According to r2SCAN, the (116) surface plane of tetragonal GdPd2Si2 (space group I4/mmm, tetragonal) has a work function of 4.0 eV.
According to r2SCAN, the (001) surface plane of orthorhombic Ti3Si4 (space group Cmcm, orthorhombic) has a work function of 4.4 eV.